r2SCAN+rVV10 gives a gain peak (mostly the O-H stretch of OH bonded to Si) in the infrared difference spectrum (after less before, reacting groups only, field normal to the surface, 20 cm-1 line width) of the step O-H* + SiH3(NiPr2) → O-SiH3* + HNiPr2 on hydroxylated (101) face of α-cristobalite SiO₂ with 4.9 OH nm⁻² present as single silanols (1.6 nm² per periodic cell) (remark: not checked against measurements; the product may have lower forms) a per-cell gain in infrared absorption intensity, given as that of one equally tall line of 31 km/mol.
r2SCAN+rVV10 predicts that a gain peak (mostly the N-H stretch of hydrogen-bonded NH2 bonded to two Si) in the infrared difference spectrum (after less before, reacting groups only, field normal to the surface, 20 cm-1 line width) of the step N-H* + MoF6 → N-MoF5* + HF on β-Si₃N₄(0001) with surface densities of 6.0 nm⁻² for NH₂ and 6.0 nm⁻² for NH (1.5 nm² per periodic cell) (remark: not checked against measurements; the product may have lower forms) has a per-cell gain in infrared absorption intensity, given as that of one equally tall line of 140 km/mol.